At the a mean-field microkinetic model on r²SCAN+rVV10//rev-vdW-DF2 (worse than guessing on published processes) level, thermal ALD of Ru on Ru(10-15) from Ru(tmm)(CO)3, then H2 (doses: 10 Pa for 2 s then 100 Pa for 10 s, with 5 s purges, tmm: trimethylenemethane) (remark: this model missed its lab check; every site acts as a step edge in the model; the precursor already loosens a ligand as it lands; the model has no sink for the precursor's carbon, so any that stays limits growth; no growth of Ru, with solid C favoured; that may be false, as this functional puts deposition too far uphill) shows a net Ru deposition per ALD cycle at 100 °C of 0.00 atoms/nm².